First-principles data

Calculations on the etch step *TiF2 + *F → TiF3(g) (the Ti is an adatom, and takes F from the terrace) on Ti(0001) with 3.4×10¹⁴ cm⁻² F adsorbed on the terrace (A = 1.19 nm² per surface cell) with r²SCAN+rVV10 (remark: r2SCAN+rVV10's magnetism here may be an artefact; the open-shell product is less sure) yield a zero-point energy correction to the reaction energy, products separated of -0.05 eV.
With r²SCAN+rVV10, we obtain for the reaction Ti-O + NH3 → Ti-NH2 + H-O of one molecule with one Ti-O bond in amorphous TiO2 (at one 2.02 Å bond picked as typical, with the attacked Ti bonded to 6 O, and the leaving O to 3 Ti at angles of 109° and 129° to the bond) (remark: a learned potential made the glass; other bonds change too; the attacked bond doesn't fully break) a zero-point vibrational energy correction to the reaction energy (isolated molecule and bare glass as reactants) of 0.14 eV.
Calculations on the etch step Cl2(g) → Cl (on 1 Ir) + Cl (on 3 Ir) (Cl2 breaking its Cl-Cl bond) on clean (111) surface of iridium (A = 1.02 nm² per surface cell) with r²SCAN+rVV10 yield a ZPE(product) − ZPE(separated reactants) of 0.02 eV.
Calculations on the etch step *Al + *NH2 + HF(g) + HF(g) → *Al-F + HF(g) + NH3(g) (HF turning NH2 into NH3, with a second HF as the proton's relay) on AlN(10-10) with all top-layer Al and N atoms singly terminated by NH2 and H, respectively (0.93 nm² slab model) with r²SCAN+rVV10 yield a ZPE(separated products) − ZPE(separated reactants) of 0.04 eV.
Calculations on the etch step *Al + *OH + HBr(g) → *Al-Br + H2O(g) (HBr turning OH into H2O) on hydroxylated α-Al2O3(0001), with 15.3 bridging OH per nm² (1.37 nm² cell) with r²SCAN+rVV10 yield a ΔE_ZPE for the reaction, from isolated reactants to isolated products of 0.01 eV.
Calculations on the etch step COF2(g) → COF (on 1 Ga and 1 O) + F (on 2 Zn) (COF2 breaking its C-F bond) on bare surface of noncrystalline InGaZnO4 (1.16 nm² slab model) with r²SCAN+rVV10 (remark: one patch of a glass that a learned potential made) yield a ZPE(product) − ZPE(separated reactants) of 0.06 eV.
Calculations on the reaction SiH2(g) + H* → SiH3* (insertion in a surface bond) at a surface Si atom on Si(001)-(2×1)-H surface with the in-plane lattice strained +3.0% from its unstrained value (lateral cell area of 2.51 nm²) with r²SCAN+rVV10 (remark: a structure isn't fully relaxed) yield a ZPE contribution to the overall reaction energy, from the separated reactants to the product of 0.15 eV.
Calculations on the reaction O-H* + ZnEt2 → O-ZnEt* + C2H6 (first ligand exchange) on hexagonal wurtzite ZnO(0001) surface hydroxylated with 5.6 bridge-bonded OH per nm² (lateral cell area of 1.08 nm²) with r²SCAN+rVV10 (remark: other bonds change too; the polar slab has an unscreened field) yield a change in zero-point energy from the separated reactants to the separated products of 0.01 eV.
With r²SCAN+rVV10, we obtain for the reaction CH3* + H* → CH4(g) (recombinative desorption) at the two atoms of the upper terrace's last dimer (Si-CH3 and Ge-H) on 2×1-reconstructed Si(001) with rebonded SB steps and no spectator adsorbates (lateral cell area of 4.73 nm²) (remark: a structure isn't fully relaxed; other bonds change too; the steps were kept buckled, though a level form with spins is lower in some methods) a zero-point vibrational energy (ZPVE) correction to the reaction energy for forming the separated products of 0.01 eV.
With r²SCAN+rVV10, we obtain for the reaction Si-F + HF → Si-F + HF of one molecule with one Si-F bond in fluorosilicate glass (SiOF) with 7% F (modelled as Si36F8O68) (at one 1.59 Å bond picked for a low product, with the attacked Si bonded to 1 F and 3 O, and the leaving F to 1 Si) (remark: the glass is a bond-switching model; an exchange, so it measures only a rearrangement of the glass) a ZPVE correction to the reaction energy (free molecule and guest-free glass as reactants, by-product released to the gas phase) of 0.00 eV.
Calculations on the ligand transfer O* + SOCl2 → O-SOCl* + Cl*, which hands Cl to a top Ni atom (originally bonded to 5 O) on clean NiO(100) (A = 1.38 nm² per surface cell) with r²SCAN+rVV10 yield a ZPE(product) − ZPE(separated reactants) of 0.05 eV.
Calculations on the etch step *HfF4 + *O + HF(g) + H2O(g) → *HfF4-F + *O-H + H2O(g) (HF splitting its H-F bond over HfF4 and O, with H2O as the proton's relay) on amorphous HfO2 with 6.7 F per nm² (at a site where one Hf atom starts bonded to O at 1.96, O at 2.03, O at 2.03, F at 2.16, F at 2.18, F at 2.25, F at 2.43 Å, 1.19 nm² cell) with r²SCAN+rVV10 (remark: one patch of a glass that a learned potential made; one site of one small amorphous model; other bonds change too; the product isn't quite the equation's; the surface is metastable, as it has a lower form) yield a ΔE_ZPE for the reaction, from isolated reactants to isolated products of 0.12 eV.
With r²SCAN+rVV10, we obtain for the etch step SF4(g) → F (on 1 Si) + SF3 (on 2 N), with the surface's N-Si and N-Si parted (SF4 breaking its S-F bond) on β-Si3N4(10-10) surface without terminating groups (1.32 nm² slab model) a ZPE(product) − ZPE(separated reactants) of 0.04 eV.
Calculations on the reaction As (adatom) + Si (top layer) → As (top layer) + Si (adatom) (an adatom's exchange into the top layer) on clean Si(001)-2×1, strained by +1.5% in its plane (2.44 nm² cell) with r²SCAN+rVV10 (remark: a bare dimer is flat rather than buckled in some state; on this stretched face a flat dimer may be lower) yield a difference in zero-point energy between products and reactants (products minus reactants) of 0.01 eV.
Calculations on the reaction Ta-N + H2O → Ta-OH + H-N of one molecule with one Ta-N bond in non-crystalline Ta3N5 (bond selected as typical, Ta–N distance 1.91 Å, first shell of 4 N for the attacked Ta and 3 Ta for the leaving N, Ta–N–Ta angles involving the bond 109°, 133°) with r²SCAN+rVV10 (remark: a learned potential made the glass; other bonds change too; the molecule splits at another bond first; the attacked bond doesn't fully break) yield a zero-point vibrational energy correction to the reaction energy (isolated molecule and bare glass as reactants) of 0.12 eV.
With r²SCAN+rVV10, we obtain for the ligand transfer F* + HCl → Cl* + HF, which hands Cl to a top Zr atom (originally bonded to 5 F and 3 O) on fluorinated monoclinic ZrO2(-111), with 18.0 F per nm² (1.33 nm² cell) (remark: the ligand ends on another atom; the starting site has a lower form; the surface is metastable, as it has a lower form) a ΔE_ZPE for the reaction, from isolated reactants to isolated products of 0.04 eV.
With r²SCAN+rVV10, we obtain for the etch step (*NH)2(*O)Si(OH) + HF(g) → (*NH)2(*O)SiF + H2O(g) (HF replacing OH) on amorphous Si2N2O terminated with 1.7 NH2, 3.4 OH and 3.4 NH groups per nm² (at the Si atom initially bonded to two O (1.62, 1.66 Å) and two N (1.70, 1.73 Å), 1.62 Å bond cleaved, 1.18 nm² surface cell) (remark: its edge-sharing tetrahedra may be unusually reactive; one patch of a glass that a learned potential made; one site of one small amorphous model; the surface is metastable, as it has a lower form) a ZPE(separated products) − ZPE(separated reactants) of 0.01 eV.
With r²SCAN+rVV10, we obtain for the ligand transfer Cl* + Al(CH3)3 → CH3* + AlCl(CH3)2, which hands CH3 to a top Ni atom (originally bonded to 5 Cl) on (10-14) NiCl2 surface (A = 1.44 nm² per surface cell) (remark: its electronic state is in doubt; the product has a lower form) a ΔE_ZPE for the reaction, from isolated reactants to isolated products of 0.00 eV.
Calculations on the ligand transfer O* + BF3 → O-BF2* + F*, which hands F to a top In atom (originally bonded to 5 O) on bare bixbyite In2O3(111) (1.78 nm² cell) with r²SCAN+rVV10 (remark: the ligand ends on another atom) yield a ZPE(product) − ZPE(separated reactants) of 0.02 eV.
With r²SCAN+rVV10, we obtain for the reaction Si-N + HF → Si-F + H-N of one molecule with one Si-N bond in silicon-rich hydrogenated amorphous silicon nitride (SiN:H) with 13% H (modelled as Si52N56H16) (at one 1.75 Å bond picked for a low transition state, with the attacked Si bonded to 3 N and 1 Si, and the leaving N to 3 Si at angles of 113° and 116° to the bond) (remark: the glass is a bond-switching model; the attacked bond doesn't fully break) a zero-point vibrational energy correction to the reaction energy (isolated molecule and bare glass as reactants) of 0.13 eV.
With r²SCAN+rVV10, we obtain for the etch step *NbF3 + *F → NbF4(g) (the Nb is an adatom, and takes F from the terrace) on Nb(110) with 0.8×10¹⁴ cm⁻² F adsorbed on the terrace (A = 1.23 nm² per surface cell) (remark: the open-shell product is less sure) a zero-point energy correction to the reaction energy, products separated of -0.04 eV.
With r²SCAN+rVV10, we obtain for the reaction PH2* → PH* + H* (decomposition of an adsorbed fragment; the group's H moves to a surface Si atom that is three or more bonds from its site, and its P atom bonds to a surface Si atom that is two bonds from its site) at the two atoms of one dimer (Si-PH2 and Si-H) on Si(001)-2×1 surface with a single subsurface C atom beneath the reactive site, otherwise clean (lateral cell area of 2.36 nm²) (remark: the initial surface has a lower form) a difference in zero-point energy between products and reactants (products minus reactants) of 0.02 eV.
Calculations on the reaction Si-O + H2O → Si-OH + H-O of one molecule with one Si-O bond in non-crystalline Hf2Si2O5N2 (site selected as typical, Si–O distance 1.59 Å, first shell of 3 O and 1 N for the attacked Si and 2 Si for the leaving O, Si–O–Si = 171°) with r²SCAN+rVV10 (remark: a learned potential made the glass; other bonds change too; the attacked bond doesn't fully break) yield a zero-point vibrational energy correction to the reaction energy (isolated molecule and bare glass as reactants) of 0.11 eV.
With r²SCAN+rVV10, we obtain for the etch step XeF2(g) → F (on 2 Mo) + XeF (on 2 Mo) (XeF2 breaking its Xe-F bond) on bare Mo(110) (1.12 nm² cell) a ZPE(product) − ZPE(separated reactants) of -0.01 eV.
Calculations on the reaction 2 As (top layer) → As2(g) + a dimer vacancy (desorption of a group V dimer) at the two atoms of one dimer (bare As and bare As) on clean AlAs(001)-β2(2×4) (the dimer is a top one, 2.57 nm² cell) with r²SCAN+rVV10 (remark: for the first to leave a perfect terrace) yield a zero-point vibrational energy (ZPVE) correction to the reaction energy for forming the separated products of -0.05 eV.
Calculations on the etch step CCl4(g) → CCl3 (near the surface, with no covalent bond to it) + Cl (on 3 Mo) (CCl4 breaking its C-Cl bond) on monolayer MoS2, with one top S in 16 missing (1.40 nm² cell) with r²SCAN+rVV10 (remark: the path was followed in a higher electronic state) yield a ZPE(product) − ZPE(separated reactants) of -0.01 eV.
With r²SCAN+rVV10, we obtain for the reaction Sn-O + HF → Sn-F + H-O of one molecule with one Sn-O bond in non-crystalline SnO2 (single reaction site picked for a low TS: breaking bond 2.05 Å, first shell of attacked Sn 5 O, first shell of leaving O 3 Sn, angles to the bond at leaving atom 106° and 126°) (remark: a learned potential made the glass; other bonds change too; the molecule falls apart with no barrier; the attacked bond doesn't fully break) a zero-point vibrational energy correction to the reaction energy (isolated molecule and bare glass as reactants) of 0.11 eV.
Calculations on the reaction Cl* + H* → HCl(g) (recombinative desorption) at the two atoms of one dimer (Ge-Cl and Ge-H) on otherwise H-covered germanium(001)-2×1, strained by +1.5% in-plane (lateral cell area of 2.64 nm²) with r²SCAN+rVV10 yield a zero-point vibrational energy (ZPVE) correction to the reaction energy for forming the separated products of -0.06 eV.
With r²SCAN+rVV10, we obtain for the reaction B-O + NH3 → B-NH2 + H-O of one molecule with one B-O bond in borophosphosilicate glass with three B and two P to 14 Si (modelled as Si28B6P4O75) (at one 1.36 Å bond picked for a low product, with the attacked B bonded to 3 O, and the leaving O to 1 B and 1 Si at an angle of 149° to the bond) (remark: the glass is a bond-switching model; other bonds change too) a zero-point vibrational energy correction to the reaction energy (isolated molecule and bare glass as reactants) of 0.10 eV.
Calculations on the etch step Cl2(g) → 2 Cl (each on 3 Re) (Cl2 breaking its Cl-Cl bond) on clean (0001) surface of rhenium (A = 1.05 nm² per surface cell) with r²SCAN+rVV10 yield a ZPE(product) − ZPE(separated reactants) of 0.03 eV.
Calculations on the etch step *CoI + *I → CoI2(g) (the Co is an adatom, and takes I from the terrace) on Co(0001) with 4.8×10¹⁴ cm⁻² I adsorbed on the terrace (A = 0.84 nm² per surface cell) with r²SCAN+rVV10 (remark: another form of the site takes a further ligand with no barrier; other bonds change too; the open-shell product is less sure) yield a zero-point energy correction to the reaction energy, products separated of -0.02 eV.
Calculations on the etch step PF3(g) → F (on 1 Ga) + PF2 (on 1 Ga and 1 N) (PF3 breaking its P-F bond) on clean GaN(10-10) surface (0.99 nm² slab model) with r²SCAN+rVV10 yield a ZPE(product) − ZPE(separated reactants) of 0.04 eV.